First-principles data

Crystal & Space group & System & Method & Remark & Result \\
\hline
Zr-alloyed SrTiO$_{3}$ perovskite with 3 Zr on the Ti sublattice per 8 formula units & - & one quasi-random cell, stress-free, space group P1 & r2SCAN+rVV10 & not checked against measurements & mean bond distance around Sr 2.718 Å; shortest Sr bond length 2.483 Å; effective coordination number (ECN) of strontium 9.9; largest Sr displacement magnitude u$_{max}$ from ideal positions 0.17 Å; mean bond distance around Zr 2.072 Å; shortest Zr bond length 2.035 Å \\
one excess H2O in molecular or dissociated (2 OH) form in a-InGaZnO (In/Ga/Zn = 3/2/1) & - & at a site beside a void where it rests at charge 0 as two hydroxyls, with O bonded to Ga at 1.92 Å, In at 2.19 Å, In at 2.40 Å, and O bonded to In at 2.07 Å, In at 2.13 Å & r2SCAN meta-GGA & a learned potential made the glass; not checked against measurements, and a related check on crystals missed; one site in one model & total energy of the two-hydroxyl configuration minus that of the molecular configuration -0.64 eV \\
isolated Rh adatom at an Co-alloyed A-type step edge on Rh(111) (Co in alternate edge sites) & - & - & transition-state theory on RPBE with PBEsol's prefactor & the same calculation in r2SCAN+rVV10 missed its lab check on barriers; the added element's arrangement is assumed & per-path rate constant for interlayer hopping down the step at 25 °C 700 s⁻¹; per-path rate constant for interlayer hopping down the step at 100 °C 55000 s⁻¹; per-path rate constant for interlayer hopping down the step at 250 °C 7.9e+06 s⁻¹; per-path rate constant for interlayer hopping down the step at 400 °C 1.2e+08 s⁻¹ \\
amorphous sp²-bonded BN & - & one He atom, at one cell's bottleneck, in a ring of 9 B and 9 N atoms, centred 2.19 Å from the nearest atom of the undisturbed glass, closest contact He to N 2.30 Å & rev-vdW-DF2 on r2SCAN+rVV10 geometries & not checked against measurements; the glass is a bond-switching model & E$_{a}$ for permeation (highest transition state on the easiest route through the glass vs. the free gas) 0.35 eV; percolation barrier for diffusion through the glass, measured from the deepest site 0.38 eV \\
BF$_{3}$ on clean amorphous InGaZnO$_{4}$ & - & coverage 0.86 per nm², intact & HSE06-D3//r2SCAN+rVV10 & not checked against measurements; one small patch, and a learned potential made the glass & binding energy to the surface (negative if bound) -1.80 eV \\
a-InGaO (In:Ga = 1:2) & - & O atom (bonded to 1 In and 2 Ga at 1.90 to 2.06 Å), defect-free, quenched sample 1 & HSE06 on r2SCAN geometries & such values missed their lab check; a learned potential made the glass & electric quadrupole coupling constant C_Q of the O-17 nucleus 5.56 MHz \\
50 cat% Zr-doped t-HfO$_{2}$ (P42/nmc) with dopants filling, one after another, neighboring cation layers normal to the polar-phase a axis & - & stress-free, Hf16Zr16O64 cell & DFT (PBEsol) & the same calculation in r2SCAN+rVV10 missed its lab check; functionals disagree widely & mean static k value at fixed strain 70.0; lowest principal low-frequency permittivity at constant strain, electronic plus ionic 18.7; ε$_{2}$^S (static, ε$_{1}$^S ≤ ε$_{2}$^S ≤ ε$_{3}$^S, principal values) 90.7; maximum principal value of the clamped static dielectric tensor (constant strain) 100.6 \\
amorphous oxide with a metal composition of In:Ga:Zn = 3:1:2 & - & O atom (bonded to 3 In and 1 Zn at 2.03 to 2.55 Å), defect-free, quenched sample 1 & r2SCAN with semicore states & such values missed their lab check; a learned potential made the glass & electric quadrupole coupling constant C_Q of the O-17 nucleus 1.60 MHz \\
ordered Hf$_{0.5}$Zr$_{0.5}$O$_{2}$ & Pc & $\mathrm{Ge_{Hf}}$, polar orthorhombic phase, Hf and Zr in alternate (001) planes, charge +1, spin 1/2, about C1 symmetry, nucleus: O with 1 Ge at 1.89 Å, 1 Zr at 2.39 Å and 1 Hf at 2.60 Å, with the most spin & r2SCAN on HSE06 geometries & - & ¹⁷O quadrupole coupling constant -8.82 MHz; spin-up minus spin-down electron count in the atom's Voronoi cell 0.625 electrons \\
zinc-blende gallium antimonide & F-43m & $\mathrm{F_{Sb}}$, neutral, F relaxed off the site, like an interstitial beside a vacancy, 1e20 defects/cm³ & r2SCAN + T-matrix and Boltzmann transport & this method missed its lab check & LTC at 300 K with a 20 nm boundary MFP 2.89 W/m·K; LTC at 300 K with a 100 nm boundary MFP 4.94 W/m·K; LTC at 300 K with a 1000 nm boundary MFP 8.24 W/m·K \\
gas-phase ion-pair formation e⁻ + AlMe(nPr) → Al(nPr)⁺ + CH3⁻ + e⁻ & - & - & r2SCAN-D4//ωB97X-D3(BJ) & not checked against measurements & 0 K thermochemical threshold energy 9.27 eV \\
amorphous Ga-Zn oxide (Ga:Zn = 5:1) & - & O atom (bonded to 1 Ga and 2 Zn; 3.41 Å from the defect) at interstitial H (charge -1; as H on metal; nearest metals Zn at 1.7 Å, Ga at 1.7 Å, Zn at 3.1 Å, Ga at 3.2 Å and Zn at 3.2 Å) & r2SCAN meta-GGA & such values missed their lab check; a learned potential made the glass; usually not the lowest form at this charge; includes a lasting rearrangement of the glass & electric quadrupole coupling constant C_Q of the O-17 nucleus 4.81 MHz; η (EFG) 0.70 \\
gas-phase ion-pair formation e⁻ + PCl2(OEt) → PCl(OEt)⁺ + Cl⁻ + e⁻ & - & - & B2GP-PLYP-D3(BJ)//ωB97X-D3(BJ) & not checked against measurements & 0 K thermochemical threshold energy 7.30 eV \\
P21/c monoclinic phase of ZrO$_{2}$ with Sc dopants at 6.25% of cation sites and charge-neutralizing O vacancies at 1.56% of sites & - & clamped to the polar phase's (001) plane at -1% biaxial strain, in its own lowest orientation, one quasi-random Zr30Sc2O63 cell & r2SCAN meta-GGA & not checked against measurements & smallest pseudocubic lattice constant 5.020 Å; intermediate pseudocubic lattice parameter 5.223 Å; long-axis lattice parameter of the pseudocubic cell 5.354 Å \\
wurtzite zinc oxide & - & $\mathrm{Sn_{Zn}}$-$\mathrm{V_{Zn}}$ associate, charge +1, spin 1/2, about C1 symmetry, nucleus: Zn with 4 O at 1.94 to 2.00 Å, 2.0 Å from the atom with the most spin & HSE06 hybrid DFT & - & C$_{Q}$(⁶⁷Zn) 15.9 MHz; quadrupole asymmetry parameter 0.25; spin-up minus spin-down electron count in the atom's Voronoi cell 0.006 electrons; atomic s spin population ρ$_{s}$ (PAW sphere) -0.005 electrons; l = 1 component of the spin population in the atom's PAW sphere -0.006 electrons; atomic d spin population ρ$_{d}$ (PAW sphere) 0.017 electrons \\
silicon (100) surface in the 2×1 reconstruction with one hydrogen atom at each end of every dimer & - & etch step (*Si)2(*SiH)SiH + HCl(g) → (*Si)2SiHCl + *SiH2 (HCl breaking the Si-Si dimer bond; biaxially strained by +2%), 1.23 nm² cell & transition-state theory on rev-vdW-DF2//r2SCAN+rVV10 & r2SCAN+rVV10 missed its lab check on barriers & log10 reaction rate (s⁻¹ per free site, from gas, 1 Torr, 25 °C) -14.4; log10 reaction rate (s⁻¹ per free site, from gas, 1 Torr, 250 °C) -6.8; log10 reaction rate (s⁻¹ per free site, from gas, 1 Torr, 600 °C) -2.7; log10 of the forward rate constant (s⁻¹) at 25 °C, starting from the adsorbed reactant -8.2 \\
substitutional B on a threefold-coordinated Si site with three C neighbors near the 4H-SiC/SiO$_{2}$ interface (polar faces) & - & 0.8 Å into the 4H-SiC from interface 1, the Si face, (0001), of 4H-SiC against SiO2 & HISS & one site in one model; shallow levels aren't counted & q (stable for all E$_{F}$ in the 4H-SiC gap) 0.00 e \\
amorphous oxide with a metal composition of In:Ga:Zn = 2:1:3 & - & O atom (bonded to 1 In and 2 Zn; 2.77 Å from the defect) at interstitial H (charge -1; as H on metal; nearest metals Zn at 1.7 Å, In at 2.0 Å, Zn at 3.0 Å, In at 3.0 Å and Zn at 3.5 Å) & r2SCAN meta-GGA & such values missed their lab check; a learned potential made the glass; usually not the lowest form at this charge & electric quadrupole coupling constant C_Q of the O-17 nucleus 5.43 MHz; η (EFG) 0.63 \\
the gas-phase dissociative electron attachment e⁻ + GaMeCl → GaCl⁻ + CH3 & - & - & ωB97M-V//ωB97X-D3(BJ) & not checked against measurements & 0 K thermochemical threshold energy 0.65 eV \\
gaseous NH2I & - & name: iodoamine & ωB97X-D3(BJ) & - & net atomic charge of nitrogen in the Hirshfeld scheme -0.27 e; Hirshfeld net atomic charge on each hydrogen 0.12 e; net atomic charge of iodine in the Hirshfeld scheme 0.03 e \\
the gas-phase dissociative electron attachment e⁻ + SiO(OH)2 → SiO(OH)⁻ + OH & - & - & ωB97M-V//ωB97X-D3(BJ) & not checked against measurements & 0 K thermochemical threshold energy 2.78 eV \\
polar orthorhombic (Pca21) Hf$_{0.5}$Zr$_{0.5}$O$_{2}$ with Gd on 6.25% of the cation sites and compensating vacancies on 1.56% of the O sites & - & (001) film at +3% biaxial strain, one quasi-random Hf15Zr15Gd2O63 cell, single domain, axis 1 the long one and 3 along the polarization as counted from fluorite & DFT-LDA & not checked against measurements & clamped-film piezoelectric coefficient d$_{33}$,f along the film normal -7.49 pm/V \\
a-InGaO (In:Ga = 3:1) & - & O atom (bonded to 3 In and 1 Ga; 2.93 Å from the defect) at interstitial H (charge -1; as a hydroxyl; nearest metals In at 2.6 Å, Ga at 2.8 Å, Ga at 2.8 Å, In at 2.9 Å and Ga at 3.0 Å) & r2SCAN meta-GGA & not checked against measurements; a learned potential made the glass; it may ionize in a larger cell; metals trap two of the electrons, and in HSE06 such forms are almost never as stable as charge +1; without the cell's charged background, about 0.2 eV higher per unit of positive charge; with the core hole its sign may differ & initial-state O 1s core-level binding energy shift relative to the O average in the defect-free film 0.77 eV; initial-state contribution to the O 1s binding energy shift, referenced to the same atom with no defect present 0.04 eV \\
gaseous GeEt⁻ & - & triplet, anion of: ethylgermanium & ωB97X-D3(BJ) & - & net atomic charge of germanium in the Hirshfeld scheme -0.61 e; Hirshfeld (stockholder) charge of the coordinated ethyl group -0.39 e; Hirshfeld atomic spin population of germanium 1.77; Hirshfeld spin population of the C2H5 ligand 0.23 \\